Simulation summary

compound & space group & theory & remark & energy of mixing from TaWSe3Te and TaWSe3S in the Pm structure [meV/atom] \\
\hline
Ta2W2Se6TeS & Cm & BEEF-vdW & doubtful: the cell and its end members may not have kept one structure & -1.786 \\